| crystal | space group | theory | result |
|---|---|---|---|
| Rb3TaS4 | Pnma | r²SCAN+rVV10 | Vzz at the Ta nucleus -3.60 ×10²¹ V/m²; quadrupole asymmetry parameter for tantalum 0.59; magnitude of e²qQ/h at the Ta site 276 MHz; highest ν_NQR(Ta) 57.0 MHz |
| copper(II) niobate | P-1 | r²SCAN+U | total magnetic moment per atom 0.0 μB per atom |
| Ag15ZnIn4 | P4/mmm | DFT (r2SCAN) | Ag 4d contribution to N(EF) in states per eV per Ag atom 0.044; Zn 3d contribution to N(EF) in states per eV per Zn atom 0.004; In 5s contribution to N(EF) in states per eV per In atom 0.11; In 5p contribution to N(EF) in states per eV per In atom 0.55 |
| C2H12Cl4N6Zn | P-1 | r²SCAN + SOC | VB spin splitting 0.00 meV; coefficient α of the SOC-induced valence-band spin splitting 0.00 eV Å; conduction-band spin splitting Δc 0.00 meV; spin-splitting strength α in the conduction band 0.00 eV Å |
| Zr2ZnIn3 | Cmmm | DFT (r2SCAN) | mean atoms-in-molecules (AIM) charge on Zr 1.09 e; mean atoms-in-molecules (AIM) charge on Zn -0.41 e; mean atoms-in-molecules (AIM) charge on In -0.59 e |
| P4O6Se | P2_1/c | r²SCAN+rVV10 | occupation n_3p per P atom 1.7; DOS-weighted average of E − E_VBM over occupied P 3p states -4.91 eV; occupation n_2p per O atom 4.5; DOS-weighted average of E − E_VBM over occupied O 2p states -5.08 eV; occupation n_4p per Se atom 4.4; DOS-weighted average of E − E_VBM over occupied Se 4p states -1.14 eV |
| In2NpBr4F2 | C2/m | hybrid DFT (HSE06) | calculated smallest direct band-gap energy Eg,dir 2.36 eV |
| MgRh2As | P4/mmm | DFT (r2SCAN) | average interband ε₂ between 800 and 2500 nm 24 |